DFT results

r²SCAN+rVV10 predicts that a surface Ir atom (bonded to 9 Ir, and to N of the adsorbate; 0.1 Å above the adsorbate-free surface's top heavy atom) beside intact adsorbed HNEtMe on bare Ir(111) surface (coverage 0.98 × 10¹⁴ cm⁻²) has a shortest bond length Ir-Ir of 2.73 Å, a longest bond length Ir-Ir of 2.75 Å and a bond length Ir-N (to the adsorbate) of 2.19 Å.